the molybdenum aluminum gallium antimonide Mo3AlGa2Sb3 (space group Fmm2, no. 42) (-2.4% biaxial strain in (100), no Poisson relaxation) was studied in r2SCAN+SOC, where its density of states within about 0.2 eV of the Fermi energy equals 0.096 states/eV per atom, its energy relative to the unstrained structure equals 26.67 meV atom⁻¹ and its ⟨σ_∥⟩ (tension positive) equals -11.14 GPa.

Within GGA-PBEsol, ordered HgS0.5Se0.25Te0.25 (space group Cm, no. 8) is found to have a G_H of 13.28 GPa, a Young's modulus E in the Hill approximation of 36.50 GPa, a Poisson's ratio (Voigt–Reuss–Hill average) of 0.374, a polycrystalline P-wave velocity of 2.899 km s⁻¹, a transverse sound velocity v_t of the polycrystalline aggregate of 1.300 km s⁻¹ and a Debye temperature derived from elastic moduli of 143.2 K.